Computed values

Crystal & Theory & Result \\
\hline
insertion channel of the gas-phase GeH$_2$ + GaF$_3$ reaction leading to Ga(GeH$_2$F)F$_2$ & ωB97X-D3(BJ) & length of the first reactant's gallium–fluorine bond undergoing reaction 1.73 angstrom; Mayer bond order (MBO) of the reactive Ga–F bond in the first reactant 1.06; atomic charge of Ga in the first reactant from Hirshfeld population analysis 0.83 e \\
gas-phase reaction of GaF$_3$ with CH$_3$CH(CH$_3$)OH to form Ga(CH$_3$CH(CH$_3$)O)F$_2$ by proton transfer and HF elimination & ωB97X-D3(BJ) & length of the first reactant's gallium–fluorine bond undergoing reaction 1.73 angstrom; Mayer bond order (MBO) of the reactive Ga–F bond in the first reactant 1.06; atomic charge of Ga in the first reactant from Hirshfeld population analysis 0.83 e; d(H–O) of the reacting bond in the second reactant 0.96 angstrom; Mayer bond order in reactant 2 of the H–O bond involved in the reaction 0.98 \\